Simulation summary

Compound, Case, Method, Remark, Result
non-crystalline In-Zn oxide of metal composition In:Zn = 1:3, "Zn atom (bonded to 4 O; 3.19 Å from the defect) (the higher in coupling of 2 such) at interstitial H (charge -1; as a hydroxyl; nearest metals Zn at 2.4 Å, Zn at 2.7 Å, Zn at 2.7 Å, In at 2.8 Å and In at 2.9 Å)", DFT-r2SCAN, "such values missed their lab check; a learned potential made the glass; it may ionize in a larger cell; metals trap two of the electrons, and in HSE06 such forms are almost never as stable as charge +1; includes a lasting rearrangement of the glass", quadrupole coupling C_Q of ⁶⁷Zn 15.5 MHz; field-gradient asymmetry η 0.51
amorphous phase of In-Ga-Zn-O with 1:3:6 cation stoichiometry, "Zn atom (bonded to 4 O; 3.79 Å from the defect) at an O vacancy holding two H (charge +2; as one H on metal and a hydroxyl; the missing O was bonded to 1 Ga and 3 Zn; nearest metals Ga at 1.6 Å, Zn at 2.1 Å, Zn at 2.1 Å, Zn at 2.6 Å and In at 3.4 Å)", DFT-r2SCAN, such values missed their lab check; a learned potential made the glass, quadrupole coupling C_Q of ⁶⁷Zn 13.8 MHz; field-gradient asymmetry η 0.57
amorphous Ga-Zn oxide (Ga:Zn = 1:2), "Zn atom (bonded to 4 O at 1.90 to 2.00 Å), defect-free, quenched sample 7", LAK on r2SCAN geometries, such values missed their lab check; a learned potential made the glass, quadrupole coupling C_Q of ⁶⁷Zn 14.9 MHz
non-crystalline In-Zn oxide of metal composition In:Zn = 1:5, "Zn atom (neighbours O at 1.97, 1.98 and 2.01 Å; H at 1.58 Å; nearest metal Zn at 2.72 Å; 1.58 Å from the defect) at interstitial H (charge -1; as H on metal; nearest metals Zn at 1.6 Å, Zn at 1.8 Å, Zn at 2.2 Å, Zn at 3.3 Å and Zn at 3.3 Å)", HSE06 on r2SCAN geometries, such values missed their lab check; a learned potential made the glass; usually not the lowest form at this charge; includes a lasting rearrangement of the glass, quadrupole coupling C_Q of ⁶⁷Zn -20.5 MHz; field-gradient asymmetry η 0.33
amorphous phase of In-Ga-Zn-O with 2:1:2 cation stoichiometry, "Zn atom (bonded to 4 O; 3.79 Å from the defect) at an O vacancy holding two H (charge +2; as one H on metal and a hydroxyl; the missing O was bonded to 2 In and 1 Zn; nearest metals In at 1.8 Å, Zn at 2.5 Å, Zn at 2.7 Å, In at 2.8 Å and Zn at 3.2 Å)", LAK on r2SCAN geometries, such values missed their lab check; a learned potential made the glass; the structure isn't a minimum in HSE06; includes a lasting rearrangement of the glass, quadrupole coupling C_Q of ⁶⁷Zn 26.9 MHz
non-crystalline In-Zn oxide of metal composition In:Zn = 1:2, "Zn atom (bonded to 4 O; 2.77 Å from the defect) at interstitial H (charge -1; as a hydroxyl; nearest metals Zn at 2.5 Å, Zn at 2.6 Å, Zn at 2.6 Å, In at 2.7 Å and In at 2.7 Å)", LAK on r2SCAN geometries, "such values missed their lab check; a learned potential made the glass; it may ionize in a larger cell; metals trap two of the electrons, and in HSE06 such forms are almost never as stable as charge +1; includes a lasting rearrangement of the glass", quadrupole coupling C_Q of ⁶⁷Zn 16.8 MHz
non-crystalline In-Zn oxide of metal composition In:Zn = 2:1, "Zn atom (bonded to 4 O; 3.98 Å from the defect) at an O vacancy holding two H (charge +2; as one H on metal and a hydroxyl; the missing O was bonded to 4 In; nearest metals In at 1.9 Å, In at 2.0 Å, In at 2.4 Å, In at 2.6 Å and In at 3.3 Å)", DFT-r2SCAN, such values missed their lab check; a learned potential made the glass; includes a lasting rearrangement of the glass, quadrupole coupling C_Q of ⁶⁷Zn 44.0 MHz; field-gradient asymmetry η 0.63
non-crystalline Ga-Zn oxide of metal composition Ga:Zn = 2:1, "Zn atom (bonded to 4 O; 3.36 Å from the defect) at an O vacancy (charge 0; the missing O was bonded to 3 Ga; nearest metals Ga at 1.5 Å, Ga at 1.9 Å, Ga at 2.2 Å, Ga at 3.1 Å and Zn at 3.4 Å)", LAK on r2SCAN geometries, such values missed their lab check; a learned potential made the glass; includes a lasting rearrangement of the glass, quadrupole coupling C_Q of ⁶⁷Zn 22.0 MHz
amorphous phase of In-Ga-Zn-O with 1:1:2 cation stoichiometry, "Zn atom (with a share of the trapped electrons; neighbours O at 1.96, 2.03 and 2.06 Å; nearest metal Zn at 2.50 Å; 1.63 Å from the defect) at an O vacancy (charge 0; the missing O was bonded to 1 In and 2 Zn; nearest metals Zn at 1.6 Å, Zn at 1.6 Å, In at 2.1 Å, Zn at 2.8 Å and In at 3.0 Å)", DFT-r2SCAN, such values missed their lab check; a learned potential made the glass, quadrupole coupling C_Q of ⁶⁷Zn 18.0 MHz; field-gradient asymmetry η 0.49
amorphous phase of In-Ga-Zn-O with 2:1:3 cation stoichiometry, "Zn atom (bonded to 4 O; 3.01 Å from the defect) at two interstitial H from a split H2 (charge 0; as one H on metal and a hydroxyl; the metals nearest to either H are Zn at 1.7 Å, Zn at 1.8 Å, Zn at 2.2 Å, In at 2.6 Å and In at 2.8 Å)", HSE06 on r2SCAN geometries, "such values missed their lab check; a learned potential made the glass; the sign means little, as η is near 1", quadrupole coupling C_Q of ⁶⁷Zn -18.6 MHz
amorphous phase of In-Ga-Zn-O with 2:3:1 cation stoichiometry, "Zn atom (neighbours O at 1.93, 1.98 and 2.04 Å; H at 1.70 Å; nearest metal In at 2.88 Å; 1.7 Å from the defect) at an O vacancy holding one H (charge -1; as H on metal; the missing O was bonded to 2 In, 1 Ga and 1 Zn; nearest metals In at 1.7 Å, Zn at 2.2 Å, Ga at 2.3 Å, In at 3.1 Å and Ga at 3.4 Å)", HSE06 on r2SCAN geometries, "such values missed their lab check; a learned potential made the glass; it may ionize in a larger cell; metals trap two of the electrons, and in HSE06 such forms are almost never as stable as charge +1", quadrupole coupling C_Q of ⁶⁷Zn -18.4 MHz; field-gradient asymmetry η 0.80
non-crystalline Ga-Zn oxide of metal composition Ga:Zn = 1:1, "Zn atom (bonded to 5 O; 3.74 Å from the defect) at an O vacancy holding two H (charge 0; as two H on metals; the missing O was bonded to 2 Ga and 1 Zn; nearest metals Ga at 1.7 Å, Ga at 2.0 Å, Zn at 2.4 Å, Zn at 3.0 Å and Zn at 3.3 Å)", HSE06 on r2SCAN geometries, such values missed their lab check; a learned potential made the glass, quadrupole coupling C_Q of ⁶⁷Zn -33.5 MHz
non-crystalline Ga-Zn oxide of metal composition Ga:Zn = 1:5, "Zn atom (bonded to 4 O; 3.52 Å from the defect) at an O vacancy (charge +2; the missing O was bonded to 1 Ga and 3 Zn; nearest metals Zn at 1.8 Å, Zn at 2.1 Å, Zn at 2.3 Å, Ga at 2.5 Å and Zn at 3.2 Å)", LAK on r2SCAN geometries, such values missed their lab check; a learned potential made the glass, quadrupole coupling C_Q of ⁶⁷Zn 22.3 MHz
non-crystalline In-Zn oxide of metal composition In:Zn = 1:1, "Zn atom (bonded to 4 O; 3.72 Å from the defect) at an O vacancy (charge +2; the missing O was bonded to 4 In; nearest metals In at 1.7 Å, In at 2.5 Å, In at 2.7 Å, In at 2.7 Å and Zn at 3.5 Å)", LAK on r2SCAN geometries, such values missed their lab check; a learned potential made the glass; the structure isn't a minimum in HSE06, quadrupole coupling C_Q of ⁶⁷Zn -28.9 MHz
amorphous phase of In-Ga-Zn-O with 1:2:1 cation stoichiometry, "Zn atom (with a share of the trapped electrons; neighbours O at 1.97, 2.05 and 2.08 Å; nearest metal Ga at 2.48 Å; 2.02 Å from the defect) at an O vacancy (charge 0; the missing O was bonded to 2 Ga and 2 Zn; nearest metals Ga at 1.3 Å, Zn at 1.8 Å, Zn at 2.0 Å, Ga at 2.4 Å and Ga at 3.2 Å)", LAK on r2SCAN geometries, such values missed their lab check; a learned potential made the glass; includes a lasting rearrangement of the glass, quadrupole coupling C_Q of ⁶⁷Zn -17.1 MHz; field-gradient asymmetry η 0.81
amorphous In-Ga-Zn oxide (In:Ga:Zn = 1:3:2), "Zn atom (bonded to 4 O; 3.52 Å from the defect) at an O vacancy holding one H (charge +1; as H on metal; the missing O was bonded to 2 In and 1 Ga; nearest metals In at 1.9 Å, In at 2.1 Å, Ga at 2.8 Å, Zn at 3.3 Å and Ga at 3.4 Å)", DFT-r2SCAN, such values missed their lab check; a learned potential made the glass, quadrupole coupling C_Q of ⁶⁷Zn 23.7 MHz; field-gradient asymmetry η 0.29